DFT results

We ran r2SCAN on an In atom (bonded to 6 O; 3.12 Å from the defect) at interstitial H (charge +1; as a hydroxyl; nearest metals Ga at 2.6 Å, In at 2.7 Å, In at 2.8 Å, In at 2.8 Å and Ga at 3.1 Å) in a-In-Ga-O (cation ratio In:Ga = 2:1) (remark: such values missed their lab check, which had only other elements; a learned potential made the glass) and found that its C_Q (e²qQ/h) of ¹¹⁵In is -223 MHz and its quadrupolar asymmetry is 0.45.

We ran HSE06 on r2SCAN geometries on an In atom (bonded to 6 O; 2.72 Å from the defect) at two interstitial H from a split H2 (charge 0; as one H on metal and a hydroxyl; the metals nearest to either H are Zn at 1.6 Å, Zn at 1.9 Å, Ga at 2.3 Å, Zn at 2.5 Å and In at 2.7 Å) in In-Ga-Zn oxide (amorphous, 3:1:2 metal atomic ratio) (remark: such values missed their lab check, which had only other elements; a learned potential made the glass; includes a lasting rearrangement of the glass) and found that its C_Q (e²qQ/h) of ¹¹⁵In is 242 MHz.

When an In atom (neighbours O at 2.13, 2.14, 2.19 and 2.23 Å; H at 1.83 Å; nearest metal Ga at 2.96 Å; 1.83 Å from the defect) at an O vacancy holding one H (charge -1; as H on metal; the missing O was bonded to 2 In and 1 Ga; nearest metals Ga at 1.7 Å, In at 1.8 Å, In at 2.2 Å, Ga at 3.1 Å and Ga at 3.4 Å) in In-Ga-Zn oxide (amorphous, 3:2:1 metal atomic ratio) is calculated with r2SCAN (remark: such values missed their lab check, which had only other elements; a learned potential made the glass; it may ionize in a larger cell; metals trap two of the electrons, and in HSE06 such forms are almost never as stable as charge +1), the C_Q (e²qQ/h) of ¹¹⁵In is -170 MHz and the quadrupolar asymmetry is 0.85.

When an In atom (bonded to 6 O at 2.09 to 2.30 Å) in amorphous In-Zn oxide (In:Zn = 1:1) (defect-free, quenched sample 6) is calculated with r2SCAN with semicore states (remark: such values missed their lab check, which had only other elements; a learned potential made the glass), the C_Q (e²qQ/h) of ¹¹⁵In is -162 MHz.

We ran LAK on r2SCAN geometries on an In atom (bonded to 5 O at 2.03 to 2.24 Å) in In-Ga-Zn oxide (amorphous, 5:1:3 metal atomic ratio) (defect-free, melt-quenched sample 6) (remark: such values missed their lab check, which had only other elements; a learned potential made the glass) and found that its C_Q (e²qQ/h) of ¹¹⁵In is -318 MHz.

We ran r2SCAN on an In atom (bonded to 5 O; to 4 O without the defect; 3.26 Å from the defect) at an O vacancy (charge +2; the missing O was bonded to 1 In and 3 Zn; nearest metals Zn at 1.8 Å, In at 2.5 Å, Zn at 2.5 Å, Zn at 2.6 Å and In at 3.3 Å) in a-In-Zn-O (cation ratio In:Zn = 1:2) (remark: such values missed their lab check, which had only other elements; a learned potential made the glass; includes a lasting rearrangement of the glass) and found that its C_Q (e²qQ/h) of ¹¹⁵In is -218 MHz and its quadrupolar asymmetry is 0.63.

When an In atom (bonded to 6 O; 3.84 Å from the defect) at an O vacancy (charge +2; the missing O was bonded to 2 In and 2 Zn; nearest metals Zn at 2.3 Å, In at 2.4 Å, In at 2.4 Å, Zn at 2.7 Å and In at 3.8 Å) in a-In-Zn-O (cation ratio In:Zn = 5:1) is calculated with r2SCAN (remark: such values missed their lab check, which had only other elements; a learned potential made the glass), the C_Q (e²qQ/h) of ¹¹⁵In is 180 MHz and the quadrupolar asymmetry is 0.60.

We ran LAK on r2SCAN geometries on an In atom (bonded to 6 O at 2.09 to 2.34 Å) in In-Ga-Zn oxide (amorphous, 2:1:3 metal atomic ratio) (defect-free, melt-quenched sample 7) (remark: such values missed their lab check, which had only other elements; a learned potential made the glass; the sign means little, as η is near 1) and found that its C_Q (e²qQ/h) of ¹¹⁵In is -189 MHz.

When an In atom (bonded to 6 O; 3.22 Å from the defect) at interstitial H (charge +1; as a hydroxyl; nearest metals Ga at 2.4 Å, Ga at 2.5 Å, Ga at 2.5 Å, Ga at 2.6 Å and In at 3.2 Å) in a-In-Ga-O (cation ratio In:Ga = 1:1) is calculated with LAK on r2SCAN geometries (remark: such values missed their lab check, which had only other elements; a learned potential made the glass), the C_Q (e²qQ/h) of ¹¹⁵In is -50 MHz.

When an In atom (bonded to 6 O; 3.40 Å from the defect) at interstitial H (charge -1; as a hydroxyl; nearest metals Zn at 2.3 Å, In at 2.6 Å, In at 2.6 Å, Zn at 2.9 Å and In at 3.0 Å) in In-Ga-Zn oxide (amorphous, 4:1:1 metal atomic ratio) is calculated with LAK on r2SCAN geometries (remark: such values missed their lab check, which had only other elements; a learned potential made the glass; it may ionize in a larger cell; metals trap two of the electrons, and in HSE06 such forms are almost never as stable as charge +1), the C_Q (e²qQ/h) of ¹¹⁵In is -186 MHz.

When an In atom (bonded to 6 O; to 5 O without the defect; 2.73 Å from the defect) at interstitial H (charge +1; as a hydroxyl; nearest metals Ga at 2.6 Å, In at 2.7 Å, In at 2.7 Å, Ga at 3.0 Å and Zn at 3.4 Å) in amorphous InGaZnO$_4$ (a-InGaZnO$_4$) is calculated with LAK on r2SCAN geometries (remark: such values missed their lab check, which had only other elements; a learned potential made the glass; includes a lasting rearrangement of the glass), the C_Q (e²qQ/h) of ¹¹⁵In is -280 MHz.

We ran LAK on r2SCAN geometries on an In atom (bonded to 5 O; 3.99 Å from the defect) at interstitial H (charge -1; as H on metal; nearest metals Zn at 1.6 Å, Zn at 2.2 Å, Zn at 2.7 Å, In at 2.8 Å and Zn at 3.0 Å) in amorphous In-Zn oxide (In:Zn = 2:1) (remark: such values missed their lab check, which had only other elements; a learned potential made the glass; usually not the lowest form at this charge; includes a lasting rearrangement of the glass) and found that its C_Q (e²qQ/h) of ¹¹⁵In is -84 MHz.

When an In atom (bonded to 6 O; 3.17 Å from the defect) at interstitial H (charge +1; as a hydroxyl; nearest metals Zn at 2.4 Å, Zn at 2.4 Å, In at 2.7 Å, In at 2.9 Å and Ga at 3.0 Å) in amorphous In-Ga-Zn oxide (In:Ga:Zn = 3:1:1) is calculated with r2SCAN (remark: such values missed their lab check, which had only other elements; a learned potential made the glass; the sign means little, as η is near 1), the C_Q (e²qQ/h) of ¹¹⁵In is -103 MHz and the quadrupolar asymmetry is 0.94.

When an In atom (bonded to 6 O; 3.74 Å from the defect) at interstitial H (charge +1; as a hydroxyl; nearest metals Ga at 2.4 Å, In at 2.6 Å, In at 2.7 Å, In at 3.4 Å and In at 3.6 Å) in a-In-Ga-O (cation ratio In:Ga = 3:1) is calculated with LAK on r2SCAN geometries (remark: such values missed their lab check, which had only other elements; a learned potential made the glass), the C_Q (e²qQ/h) of ¹¹⁵In is -220 MHz.

We ran r2SCAN on an In atom (bonded to 5 O; 3.82 Å from the defect) at an O vacancy with one H 3.7 Å away (charge -1; as H on metal; the missing O was bonded to 2 In and 2 Zn; the metals nearest to the vacant site are Zn at 1.8 Å, In at 2.0 Å, Zn at 2.3 Å, In at 2.7 Å and In at 3.4 Å) in In-Ga-Zn oxide (amorphous, 5:1:6 metal atomic ratio) (remark: such values missed their lab check, which had only other elements; a learned potential made the glass; it may ionize in a larger cell; metals trap two of the electrons, and in HSE06 such forms are almost never as stable as charge +1) and found that its C_Q (e²qQ/h) of ¹¹⁵In is 208 MHz and its quadrupolar asymmetry is 0.46.

When an In atom (bonded to 4 O; 3.93 Å from the defect) at an O vacancy (charge +2; the missing O was bonded to 2 In and 2 Zn; nearest metals In at 2.4 Å, In at 2.5 Å, Zn at 2.6 Å, Zn at 2.6 Å and Zn at 3.4 Å) in amorphous In-Zn oxide (In:Zn = 1:5) is calculated with r2SCAN (remark: such values missed their lab check, which had only other elements; a learned potential made the glass), the C_Q (e²qQ/h) of ¹¹⁵In is -226 MHz and the quadrupolar asymmetry is 0.34.

We ran LAK on r2SCAN geometries on an In atom (neighbours O at 2.09, 2.17, 2.18, 2.19 and 2.25 Å; nearest metal Ga at 3.06 Å; 3.38 Å from the defect) at interstitial H (charge +1; as a hydroxyl; nearest metals Ga at 2.4 Å, Ga at 2.5 Å, In at 2.6 Å, Ga at 2.7 Å and In at 3.0 Å) in In-Ga-Zn oxide (amorphous, 1:2:1 metal atomic ratio) (remark: such values missed their lab check, which had only other elements; a learned potential made the glass; the sign means little, as η is near 1) and found that its C_Q (e²qQ/h) of ¹¹⁵In is -232 MHz and its quadrupolar asymmetry is 0.98.

We ran LAK on r2SCAN geometries on an In atom (bonded to 5 O; 3.61 Å from the defect) at an O vacancy holding one H (charge -1; as H on metal; the missing O was bonded to 1 In and 2 Ga; nearest metals Ga at 1.7 Å, In at 1.8 Å, Ga at 2.2 Å, Ga at 3.2 Å and Ga at 3.3 Å) in a-In-Ga-O (cation ratio In:Ga = 1:5) (remark: such values missed their lab check, which had only other elements; a learned potential made the glass; metals trap two of the electrons, and in HSE06 such forms are almost never as stable as charge +1) and found that its C_Q (e²qQ/h) of ¹¹⁵In is 115 MHz.

When an In atom (bonded to 5 O; 3.47 Å from the defect) at an O vacancy (charge 0; the missing O was bonded to 1 In, 1 Ga and 1 Zn; nearest metals In at 1.8 Å, Ga at 2.0 Å, Zn at 2.2 Å, In at 3.3 Å and In at 3.5 Å) in In-Ga-Zn oxide (amorphous, 2:3:1 metal atomic ratio) is calculated with r2SCAN (remark: such values missed their lab check, which had only other elements; a learned potential made the glass; includes a lasting rearrangement of the glass), the C_Q (e²qQ/h) of ¹¹⁵In is 191 MHz and the quadrupolar asymmetry is 0.83.

When an In atom (bonded to 5 O; 2.79 Å from the defect) at an O vacancy with one H 2.3 Å away (charge -1; as H on metal; the missing O was bonded to 1 In and 2 Ga; the metals nearest to the vacant site are Ga at 1.7 Å, In at 1.7 Å, Ga at 2.2 Å, Zn at 3.2 Å and In at 3.2 Å) in In-Ga-Zn oxide (amorphous, 2:1:1 metal atomic ratio) is calculated with LAK on r2SCAN geometries (remark: such values missed their lab check, which had only other elements; a learned potential made the glass; it may ionize in a larger cell; metals trap two of the electrons, and in HSE06 such forms are almost never as stable as charge +1), the C_Q (e²qQ/h) of ¹¹⁵In is 244 MHz.

We ran LAK on r2SCAN geometries on an In atom (neighbours O at 2.13, 2.15, 2.18, 2.36 and 2.41 Å; H at 1.84 Å; nearest metal In at 3.00 Å; 1.84 Å from the defect) at an O vacancy holding one H (charge -1; as H on metal; the missing O was bonded to 3 In; nearest metals In at 1.8 Å, In at 2.2 Å, In at 2.2 Å, In at 2.9 Å and In at 3.6 Å) in In-Ga-Zn oxide (amorphous, 10:1:1 metal atomic ratio) (remark: such values missed their lab check, which had only other elements; a learned potential made the glass; it may ionize in a larger cell; metals trap two of the electrons, and in HSE06 such forms are almost never as stable as charge +1) and found that its C_Q (e²qQ/h) of ¹¹⁵In is 153 MHz and its quadrupolar asymmetry is 0.26.

We ran LAK on r2SCAN geometries on an In atom (bonded to 5 O at 2.10 to 2.22 Å) in amorphous In$_2$O$_3$ (a-In$_2$O$_3$) (defect-free, melt-quenched sample 7) (remark: such values missed their lab check, which had only other elements; a learned potential made the glass) and found that its C_Q (e²qQ/h) of ¹¹⁵In is -152 MHz.

We ran LAK on r2SCAN geometries on an In atom (bonded to 4 O; to 5 O without the defect; 2.41 Å from the defect) at an O vacancy holding two H (charge +2; as one H on metal and a hydroxyl; the missing O was bonded to 2 In and 1 Ga; nearest metals Ga at 1.9 Å, In at 2.3 Å, In at 2.4 Å, In at 3.4 Å and Ga at 3.5 Å) in amorphous In-Ga oxide (In:Ga = 1:2) (remark: such values missed their lab check, which had only other elements; a learned potential made the glass; includes a lasting rearrangement of the glass) and found that its C_Q (e²qQ/h) of ¹¹⁵In is 429 MHz.